DFT results

According to r2SCAN, GeO2 [#87] (face: (1 0 0)) has a (100) surface energy (lowest-energy termination) of 0.80 J/m^2.